Simulation summary

compound; space group; system; method; remark; result
Ti4PdAg3; No. 123; -; LDA; doubtful: it includes the strain energy of another functional's geometry; formation energy from the elements -0.1 eV per atom
Mg3Hg2ZnS6; No. 156; -; HISS+SOC; -; "theoretical Eg^dir 2.076 eV; directionally averaged hole effective mass (harmonic mean) 0.490 m_0"
Ag2In; No. 12; in the Mg2In lattice; HSE06; doubtful; avg. Fermi velocity vF 12.31 10⁵ m/s
Be2Cd2STe3; No. 25; -; EV93; -; theoretical Eg^dir 1.602 eV
TlCdRhCl6; P312; +1% biaxial strain in the (10-10) plane; optB88-vdW; -; "elastic strain energy 0.541 meV per atom; average in-plane stress (σxx + σyy)/2 (tensile > 0) 0.262 GPa"
Mo2C; No. 164; -; SevenNet-l3i5 (machine-learned potential); without LO-TO splitting; highest phonon wavenumber at q = 0 (without LO–TO splitting) 562 cm^-1
HfSi3CGe3; R3m; -; r2SCAN; -; cell volume per atom 20 A^3/atom
HfZrCN; Pmma; -; HSE06; -; density of states within about 0.2 eV of the Fermi energy 0.297 states/eV per atom
MoSi2-type Ti2Zn; -; -; SCAN; -; formation energy from the elements -0.2 eV per atom
Nb5W; No. 12; -; HSE12s; -; theoretical Eg 0.0 eV
V4GaPb; No. 123; -; HSE06; -; cell volume per atom 15 A^3/atom
ScFeCo2C; No. 123; -; LDA; -; net spin moment 0.0 μB/atom
Au3SF2; No. 71; uniaxially strained by +0.8% along [100]; r2SCAN+D3(BJ)-ATM; -; cell volume per atom 17 A^3/atom
W2GaC; No. 160; biaxial ε∥ = +2.4%, (0001) plane; PBEsol; -; "density of states within about 0.2 eV of the Fermi energy 0.576 states/eV per atom; avg. Fermi velocity vF 5.030 10⁵ m/s; average in-plane stress (σxx + σyy)/2 (tensile > 0) 5.053 GPa"
Pd4PtAg4; I4/mmm; -1% uniaxial strain along [001]; r2SCAN; -; cell volume per atom 16 A^3/atom
In2Al4N3P3; P3m1; -; r2SCAN-L; -; cell volume per atom 17 A^3/atom
Ti6In2O; No. 164; -; PBEsol; -; formation energy from the elements -0.8 eV per atom
RhScAl2S6; No. 148; -; r2SCAN; -; "directionally averaged hole effective mass (harmonic mean) 1.714 m_0; frequency of the highest optical mode at Γ in the computed cell 388.9 cm^-1; mixing energy relative to RhAl3S6 and RhSc3S6 in the R-3 structure 25.42 meV per atom"
AlB4N3P2; No. 160; biaxial ε∥ = -2%, (0001) plane; GFN1-xTB (tight binding); -; cell volume per atom 9 A^3/atom
ScInN; No. 166; -; r2SCAN; -; (ρλ)_c 25.34 10⁻¹⁶ Ω m²
W3NbRh2; No. 42; -; r2SCAN; -; theoretical Eg 0.0 eV
AgGaSO5; No. 15; -; PBEsol; -; B0 88 GPa
AgGa3P2Se2; P-4m2; -; r2SCAN; -; me* 0.12 m_0
Mo2ReSSe5; No. 8; -; optB86b-vdW; -; density of states within about 0.2 eV of the Fermi energy 0.530 states/eV per atom
RhCuAl2; No. 123; -; PET-OMAD-S (machine-learned potential); -; formation energy from the elements -0.7 eV per atom
Rb5KO2Te; No. 123; -; HISS; doubtful; directionally averaged hole effective mass (harmonic mean) 2.109 m_0
Mo2InGaO6; Pm; -; PBEsol; -; net spin moment 0.4 μB/atom
Mg2Sn2PAs3; No. 5; -; HSE06; -; formation energy from the elements -0.4 eV per atom
InBiSb2Se2Te4; No. 6; -; BEEF-vdW; -; cell volume per atom 33 A^3/atom
Rb2TaCl6; No. 225; -; MACE-MPA-0 (machine-learned potential); -; "longitudinal sound velocity vl (polycrystalline) 2.605 km s⁻¹; polycrystalline transverse sound velocity 1.469 km s⁻¹; θD^el 155.8 K"
BaCaS2; R-3m; -; HSE06; -; cell volume per atom 28 A^3/atom
TaMo2S2Se4; P3m1; -; rev-vdW-DF2; -; density of states within about 0.2 eV of the Fermi energy 0.484 states/eV per atom